Computed values

At the r²SCAN level, Ca3WO6 (P21/c) (+1.5% biaxial strain in the (100) plane) (remark: doubtful) shows a directionally averaged hole effective mass (harmonic mean) of 4.300 mₑ. According to r²SCAN, M'-YTaO4 has a directionally averaged hole effective mass (harmonic mean) of 1.894 mₑ. At the r²SCAN level, Ca3Mg6Sb2PAs3 (P31m, No. 157) shows a directionally averaged hole effective mass (harmonic mean) of 0.296 mₑ. At the r²SCAN level, PbInAlF6 (P312, No. 149) shows a directionally averaged hole effective mass (harmonic mean) of 1.766 mₑ. At the TASK level, AgYF4 (P4/mmm) (remark: doubtful) shows a directionally averaged hole effective mass (harmonic mean) of 9.204 mₑ. At the rev-vdW-DF2 level, CuSiO3 (Pmma, No. 51) (remark: not the ground state; doubtful: the gap is so narrow that the bands may be inverted) shows a directionally averaged hole effective mass (harmonic mean) of 2.322 mₑ. According to r²SCAN, CO2 (Pbcn, No. 60) (under 1 GPa) (remark: doubtful) has a directionally averaged hole effective mass (harmonic mean) of 2.981 mₑ. According to LDA, C14H9I (Pnma, No. 62) (under 6 GPa) (remark: doubtful) has a directionally averaged hole effective mass (harmonic mean) of 1.522 mₑ. At the HSE level, Ca2NbIrO6 (Fm-3m) (remark: doubtful) shows a directionally averaged hole effective mass (harmonic mean) of 1.398 mₑ. At the PBEsol+D3(BJ) level, O (C2/m) (at 3 GPa) (remark: doubtful) shows a directionally averaged hole effective mass (harmonic mean) of 1.331 mₑ. At the LDA level, C7H6ClN3O4S2 (P1, No. 1) (remark: doubtful) shows a directionally averaged hole effective mass (harmonic mean) of 6.444 mₑ. According to GGA-PBEsol, MgAl2GeO6 (R-3, No. 148) has a directionally averaged hole effective mass (harmonic mean) of 2.187 mₑ, an arithmetic mean of the Voigt and Reuss shear moduli of 87.51 GPa, a Hill Young's modulus EH of 217.7 GPa, a C11 of 399.3 GPa and a C12 of 112.0 GPa. According to optB86b-vdW, C10H12As2 (P-1, No. 2) (remark: doubtful) has a directionally averaged hole effective mass (harmonic mean) of 4.077 mₑ. At the r²SCAN level, PbSnCdSe3 (P21/m, No. 11) shows a directionally averaged hole effective mass (harmonic mean) of 0.408 mₑ. At the N12 level, dimorphite (As4S3) shows a directionally averaged hole effective mass (harmonic mean) of 1.785 mₑ. According to MS2, YTiNO2 (I212121, No. 24) has a directionally averaged hole effective mass (harmonic mean) of 0.902 mₑ. At the GLLB-SC level, Sr2AlNbO6 (Fm-3m) (+1.2% uniaxial strain along [111]) (remark: doubtful) shows a directionally averaged hole effective mass (harmonic mean) of 1.421 mₑ. According to AM05, In2AlP3 (Imm2, No. 44) has a directionally averaged hole effective mass (harmonic mean) of 0.238 mₑ. At the LDA level, CuGa2PS2 (I-4m2, No. 119) (+3% uniaxial strain parallel to [001]) shows a directionally averaged hole effective mass (harmonic mean) of 0.231 mₑ, an E_strain of 4.330 meV per atom and an axial stress under uniaxial loading (tensile positive) of 2.529 GPa. According to r²SCAN, CsBiCl6 (R-3m, No. 166) (remark: doubtful) has a directionally averaged hole effective mass (harmonic mean) of 1.807 mₑ. According to GGA-PBEsol, Li2PbSnS2Se2 (P2, No. 3) (P2 chemical order, 44% hetero-pairs) has a directionally averaged hole effective mass (harmonic mean) of 0.578 mₑ and a configurational energy (C2 ordering taken as zero) of 3.798 meV per atom. At the rVV10 level, C3H12GaN (R3m, No. 160) (under 2 GPa) (remark: doubtful) shows a directionally averaged hole effective mass (harmonic mean) of 1.497 mₑ. At the GGA-PBEsol level, PbGe7SeTe7 (Cm, No. 8) (-4.5% uniaxial strain parallel to [100]) (remark: doubtful: the gap is so narrow that the bands may be inverted) shows a directionally averaged hole effective mass (harmonic mean) of 0.133 mₑ. According to r2SCAN+D3(BJ), C3H7NO2Se (P212121, No. 19) (remark: doubtful) has a directionally averaged hole effective mass (harmonic mean) of 7.500 mₑ. According to GGA-PBEsol, BaCuPSe4 (I-4, No. 82) has a directionally averaged hole effective mass (harmonic mean) of 0.642 mₑ, an arithmetic mean of the Voigt and Reuss shear moduli of 10.50 GPa, a Hill Young's modulus EH of 28.21 GPa, a C11 of 55.32 GPa and a C12 of 21.63 GPa. According to GGA-PBEsol, In2O3 (Pbcn, No. 60) (remark: doubtful) has a directionally averaged hole effective mass (harmonic mean) of 2.018 mₑ. According to WC, SrNa2SiTe4 (I222, No. 23) has a directionally averaged hole effective mass (harmonic mean) of 0.675 mₑ. According to GGA-PBEsol, Mg8SeTe7 (Pmm2, No. 25) has a directionally averaged hole effective mass (harmonic mean) of 0.419 mₑ. At the BEEF-vdW level, BaSrZr2O6 (R3m, No. 160) (remark: doubtful) shows a directionally averaged hole effective mass (harmonic mean) of 1.370 mₑ. At the rVV10 level, C17H22O5S (P1) (at 6 GPa) shows a directionally averaged hole effective mass (harmonic mean) of 2.694 mₑ. At the GGA-PBEsol level, CsCuSe (P63/mmc) shows a directionally averaged hole effective mass (harmonic mean) of 0.144 mₑ, an arithmetic mean of the Voigt and Reuss shear moduli of 22.37 GPa, a Hill Young's modulus EH of 56.25 GPa, a C12 of 33.96 GPa and a C13 of 14.80 GPa. According to r2SCAN+D3(BJ), C6H4ClNO2 (P-1) (at 3 GPa) (remark: doubtful: the cell isn't fully relaxed) has a directionally averaged hole effective mass (harmonic mean) of 3.108 mₑ.